Calculated properties

compound & space group & system & theory & net magnetic moment of the vacancy supercell relative to the pristine supercell [μ_B] \\
\hline
BaBAsO5 & P3_121 & neutral V(O) center & r²SCAN & 0.00 \\
yttrium cobalt osmium silicide (Y2CoOs3Si4) & P4_2/nnm & neutral V(Co) center & r²SCAN & 0.00 \\
K2NiF4-type dicalcium silicate & - & neutral V(O) center & r²SCAN & 0.00 \\
yttrium hafnium nitride (YHf2N4) & I-42d & neutral V(N) center & r²SCAN & 0.00 \\